Simulation summary

Tl3VO4 [Imm2], (101) surface; r²SCAN+rVV10; surface formation energy 0.46 J m⁻²